When P incorporated on the S sublattice in BeZnS₂ (space group P4̄m2, tetragonal) (1 out of 16) is calculated with PBEsol (remark: doubtful: the moment doesn't fit the electron count, so bands are partly filled on this k-mesh), the net spin moment of the cell is 0.778 μB and the largest spin moment on one atom is 0.193 μB.
When a ScAgTe₂(101̄0) slab (space group P3̄m1, trigonal) (d_slab = 10.8 Å) is calculated with SOGGA, the calculated band gap is 0.5 eV.
When Ge incorporated on the C sublattice in Si₅C (space group P4̄m2, tetragonal) (1 out of 8) is calculated with r2SCAN+SOC, the density of states within about 0.4 eV of the Fermi level is 0.034 states/eV per atom.
When a LaNi₄In₆(100) slab (space group I4̄2m, tetragonal) (d_slab = 10.0 Å) is calculated with PBEsol, the density of states within about 0.2 eV of the Fermi level is 0.759 states/eV per atom.